CoIrSr2Si2 (P-4m2, No. 115), Pt dopant on an Ir site, 1 in 4 | r2SCAN+rVV10 | DOS near EF (about ±0.4 eV) 0.474 states/eV per atom
Ba2La2CuAgO8 (Amm2) | DFT-r2SCAN | DOS near EF (about ±0.4 eV) 0.246 states/eV per atom | enthalpy of mixing ΔH_mix from the I4mm end members BaLaCuO4 and BaLaAgO4 -8.270 meV atom⁻¹
SnW3S4Se4 (Pm, No. 6), P dopant on a S site (site 1 of 4), 1 in 8 | HSE06+D3(BJ) | DOS near EF (about ±0.4 eV) 0.227 states/eV per atom
Zr2Ti3C2N3 (C2/m, No. 12) | vdW-DF-C09 | DOS near EF (about ±0.4 eV) 0.325 states/eV per atom
Co7Ti4Ge6 (Im-3m, No. 229) | DFT-PBEsol | DOS near EF (about ±0.4 eV) 0.762 states/eV per atom
PoSe3 (Im-3m) | WC | DOS near EF (about ±0.4 eV) 0.617 states/eV per atom | max. Γ phonon freq. (computed cell) 163.2 cm^-1
D019 Ir3W, Au dopant on an Ir site, 1 in 18 | r2SCAN+rVV10 | DOS near EF (about ±0.4 eV) 0.572 states/eV per atom
dihafnium silicide (Hf2Si) (I4/mcm, No. 140), Ni dopant on a Hf site, 6.25% Ni | optB88-vdW | DOS near EF (about ±0.4 eV) 0.608 states/eV per atom
SnCu7 (Fm-3m, No. 225) | DFT-HSE06 (remark: doubtful) | DOS near EF (about ±0.4 eV) 0.229 states/eV per atom
NbSc6O12 (R-3, No. 148), neutral H interstitial defect, 38-atom cell | DFT-PBEsol | DOS near EF (about ±0.4 eV) 0.487 states/eV per atom
V5Se4 (I4/m), Lu substituting for V (12-fold site), 1 in 15 | HISS (remark: doubtful: the cells may be in different spin or electronic states, so their differences needn't come from the stated change) | DOS near EF (about ±0.4 eV) 0.367 states/eV per atom
padmaite (BiPdSe) | HSE03 | DOS near EF (about ±0.4 eV) 0.355 states/eV per atom
ZnRu5Nb4 (P4/mmm, No. 123) | r2SCAN+D3(BJ)-ATM | DOS near EF (about ±0.4 eV) 0.957 states/eV per atom
BiGa2Au9 (P6/mmm, No. 191), Cd dopant on a Ga site, 1 in 6 | DFT-HSE06 (remark: doubtful: it relaxed to a cell whose proportions differ from the given one's by over 8%) | DOS near EF (about ±0.4 eV) 0.243 states/eV per atom
BaO2F (R3m, No. 160) | MS-B86bl | DOS near EF (about ±0.4 eV) 0.852 states/eV per atom
SnRu2U2 (P4/mbm, No. 127), Bi dopant on a Sn site, 1 in 6 | OFR2 | DOS near EF (about ±0.4 eV) 2.095 states/eV per atom